Simulation summary

Ca3CoC4 (space group C2/m) by r2SCAN+rVV10 → computed band gap 0.00 eV